According to rVV10, C12H12Cl4N2Pd in P-1 has a calculated smallest direct gap of 1.211 eV.

At the WC level, Ni5S in C2/m shows a density of states within about 0.2 eV of the Fermi level of 1.225 states/eV per atom.

At the SevenNet-0 (machine-learned potential) level, Co5CuAg6 in Cmmm (remark: without LO-TO splitting) shows a top optical phonon of 192 cm-1.

According to OFR2, RuCo4NiGa2 in R-3m (remark: doubtful: it includes the strain energy of another functional's geometry) has an energy of formation of -0.1 eV/atom.

According to v2-sregTM, MnGa4 in Im-3m (remark: not the ground state) has a net moment of 0.2 μB/atom.

According to RPA@r²SCAN, LiGaSe2 in P-4m2 has an energy of formation of -1.1 eV/atom.

At the HLE17 level, HfAsO4F in C2/m shows a calculated band gap of 4.7 eV.

According to PBEsol+DMFT, Mn2CoGe in F-43m (remark: doubtful: the result may owe much to the strain of another method's geometry) has a largest lasting moment of a d shell in the paramagnet of 3.325 μB and a largest instantaneous moment of a d shell of 3.528 μB.

According to SevenNet-0 (machine-learned potential), La4SiSbSe2 in Imma has a bulk modulus of 61 GPa.

At the PET-OMat-S (machine-learned potential) level, Pd5Cu2Sb in I4/mmm shows an energy of formation of -0.3 eV/atom.

At the rev-vdW-DF2 level, Sn4Mg4Te3Se5 in Cmm2 shows a mean electron mass of 0.30 m_e.

According to HSE06, KNaBeGeCl6 in R3 has a calculated band gap of 5.3 eV.

According to PBEsol+DMFT, CrHfCN in Imma has a calculated band gap of 0.0 eV.

According to PBEsol, PbSi5 in Fmm2 (pressurized to 1 GPa) has a calculated band gap of 0.0 eV.

At the LDA level, WRu8 in I4/mmm (remark: doubtful: it includes the strain energy of another functional's geometry) shows an energy of formation of 0.1 eV/atom.

At the rVV10 level, C3H5AuClN in P2_1/m shows a volume of 12 Å³/atom.

According to PBEsol, Zr3TiC2In2 in P3m1 has an elastic constant C33 of 237.0 GPa, an elastic constant C44 of 81.95 GPa, a Poisson's ratio (Hill average) of 0.214, a longitudinal speed of sound in a polycrystal of 6.009 km/s, a transverse speed of sound in a polycrystal of 3.625 km/s and an elastic Debye temperature of 462.9 K.

At the PBEsol level, Pd3Se2 in R32 shows a bulk modulus of 108 GPa.

According to mBEEF, YZnSbO in P4/nmm (remark: doubtful: it includes the strain energy of another functional's geometry) has an energy of formation of -1.9 eV/atom.

According to r2SCAN, Ti2Pt3 in Cmcm (+2.4% uniaxial deformation along [001]) has a longest distance from Pt to its first shell of neighbours of 3.143 Å and a mean transverse strain of -0.624 %.

At the HSE06 level, Rb3K2LiP2 in R-3m shows a volume of 32 Å³/atom.

According to PBEsol, HfFeCoSi in P4222 has a density of states within about 0.4 eV of the Fermi level of 0.698 states/eV per atom, a spin polarisation near the Fermi level of 12.55 % and a largest spin moment on one atom of 0.485 μB.

According to PBEsol+SOC, SrCo2SiGe in I4mm has a calculated band gap of 0.0 eV.

According to r2SCAN, NaAgGa2Se4 in I-42m (remark: doubtful) has a hole mass (harmonic mean over directions) of 0.854 m_e.

According to DD-RSH-CAM, Ni2SiO4 spinel has a calculated band gap of 6.2 eV.

According to PBEsol, Sc5Bi4Te in Immm (on the lattice of Sc5Bi4Se) has a density of states within about 0.2 eV of the Fermi level of 0.295 states/eV per atom.

According to r2SCAN, CaYLi2Ga2 in P-3m1 has a density of states within about 0.2 eV of the Fermi level of 0.615 states/eV per atom.

According to GFN1-xTB (tight binding), GeSn11 in P31m (remark: without LO-TO splitting) has a top optical phonon of 235 cm-1.

According to PBEsol, Ag2SbGaTe4 in C2 (remark: doubtful: it relaxed to a cell whose proportions differ from the given one's by over 8%) has a mean electron mass of 0.28 m_e.

At the PBEsol level, Ag3RuF7 in Cm shows a largest spin moment on one atom of 1.193 μB.

At the HSE06 level, NbMo5 in Cmmm shows a calculated band gap of 0.0 eV.

According to M05-2X, CsNa2As in R-3m has a calculated band gap of 2.4 eV.